{"compound": "OH⁻ attack on Si(OH)F2-F in water leading to Si–F cleavage", "system": "microsolvated by 3 extra waters, 1 mol/L etchant, associative route, not the most favorable path found", "method": "ωB97M-V/C-PCM//B3LYP-D4", "remark": "this method missed its lab check", "effective activation Gibbs energy at 25 °C (maximum rise above the lowest preceding minimum, reactants included) [kJ/mol]": 48.9}